HSE gives Pb3Ge2SeTe4 (R3m) a computed energy band gap of 0.73 eV.
HSEsol gives BTe (P-3m1) a computed energy band gap of 2.35 eV.